Calculated properties

Ti2Nb2C3 [C2/m], (001) surface, 5.3 Å film / r2SCAN+SOC / work function: 3.5 eV
(110)-oriented Ca2AuBi surface [Fm-3m], thickness t = 10.6 Å / LAK (remark: doubtful: it includes the strain energy of another functional's geometry) / surface energy per unit area: 0.5 J m⁻²
InSn [I41/amd], (110) surface, 6.9 Å film / r2SCAN / work function: 4.1 eV
TiWCo4 [P-6m2], scandium substitutional on titanium (Sc(Ti)), site fraction 1/6 / r2SCAN / energy of substitution: 0.2 eV
SrAu2SnS4 [I222], (010) surface, 19.0 Å film / r2SCAN / surface energy per unit area: 0.4 J m⁻²
Al3GaP4S12Se4 [P1] / r2SCAN / enthalpy of formation: -0.6 eV atom⁻¹
IrN2 [P21/c] / CAM-B3LYP / calculated band-gap energy: 4.0 eV
La2AgZn4Ge3 [C222] / r2SCAN+SOC / density of states within about 0.4 eV of the Fermi energy: 0.260 states/eV per atom
K2HgSnSe4 [I-42m], indium substitutional on mercury (In(Hg)), site fraction 1/4 / HSE06 (remark: doubtful: the k-mesh, or the interpolation on it, may be too coarse) / energy of substitution: 0.2 eV
(110)-oriented CaCuBi surface [F-43m], thickness t = 11.6 Å / PBEsol+D3(BJ) / work function: 3.4 eV
Ag3In4Sn [P3m1] / r2SCAN / a: 3.185 Å / c lattice constant: 20.82 Å
Pt2Ni5Al7 [P2/m] / PBEsol / enthalpy of formation: -0.8 eV atom⁻¹
(101)-oriented BaMgCu surface [P4/nmm], thickness t = 7.8 Å / HSE06 / work function: 3.2 eV
Rb2CuVS4 [Fddd], Ti substituting for V, 1 in 4 / SOGGA (remark: doubtful) / total spin moment ms of the cell: 0.496 Bohr magnetons / max. atomic spin moment ms: 0.069 Bohr magnetons
Pd6Cu3AgSb2 [Cm] / r2SCAN (remark: doubtful: it includes the strain energy of another functional's geometry) / E_mix (ref. Pd3Ag2Sb and Pd3Cu2Sb, both Cmmm): 12.36 meV/atom
PtPdSi [P4/nmm], Ga substituting for Si, 1 in 8 / MS-B86bl / energy of substitution: -0.1 eV